Calculated properties

- RhSF in P3m1, Ni on Rh's site: HSE06 hybrid DFT donor level (+/0) above Ev 0.14 eV, donor ionization energy (+/0) 1.90 eV, acceptor ionization energy (0/-) 0.87 eV, acceptor level (0/-) below Ec 1.17 eV